Computed values

tetragonal HfZrCN (P4mm, #99); optB88-vdW; density of states within about 0.4 eV of the Fermi level: 0.240 states/eV per atom
EuCuOSe (P4/nmm); r2SCAN; density of states within about 0.4 eV of the Fermi level: 0.697 states/eV per atom; spin polarisation near the Fermi level: 68.45 %; largest spin moment on one atom: 6.058 μB